Calculated properties

[DFT-LDA] YGe3 [Cmcm], (150) face: surface energy = 1.1 J/m^2
[r²SCAN+U] Ag4MoO5 [I-4]: formation enthalpy = -0.9 eV atom⁻¹